First-principles data

crystal & case & theory & remark & Voronoi atomic spin population ρ [electrons] \\
\hline
silicon & sulfur–carbon complex (S$_\text{Si}$–C$_\text{Si}$), charge +1, spin 1/2, about C3v symmetry, nucleus: Si with 4 Si at 2.34 to 2.41 Å, 3.75 Å from the atom with the most spin, mean of 6 alike & PBEsol on HSE06 geometries & sensitive to the k-mesh & 0.010 \\